{"compound": "a regular Si-O bond near the interface of SiO2 on Si0.75Ge0.25(001) strained to Si", "system": "0.8 Å into the amorphous SiO2 from interface 1, total charge 0, reaction: Si-O + HF → Si-F + H-O", "method": "r2SCAN", "remark": "one path at one site in one model; not checked against measurements", "EIS relative to neutral site + HF(g) [eV]": -0.21, "energy of the transition state with respect to the neutral site plus free HF [eV]": 1.51, "ΔEFS vs. neutral site + HF(g) [eV]": 1.12}
{"compound": "regular Si-O bond near the Al2O3/Si(001) interface", "system": "0.0 Å into the Si from interface 1, the upper (001) face of Si against Al2O3, total charge 0, reaction: Si-O + HF → Si-F + H-O", "method": "r²SCAN+rVV10", "remark": "one path at one site in one model; not checked against measurements", "EIS relative to neutral site + HF(g) [eV]": -0.75, "energy of the transition state with respect to the neutral site plus free HF [eV]": 1.56, "ΔEFS vs. neutral site + HF(g) [eV]": 0.59}
{"compound": "normal Si–O bond near the interface of SiO2 with the polar faces of Al0.25Ga0.75N", "system": "1.6 Å into the amorphous SiO2 from interface 1, the metal face, (0001), of Al0.25Ga0.75N against SiO2, total charge 0, reaction: Si-O + HF → Si-F + H-O", "method": "r2SCAN", "remark": "one path at one site in one model; may include a change elsewhere in the stack; not checked against measurements", "EIS relative to neutral site + HF(g) [eV]": -0.69, "energy of the transition state with respect to the neutral site plus free HF [eV]": 0.93, "ΔEFS vs. neutral site + HF(g) [eV]": -1.83}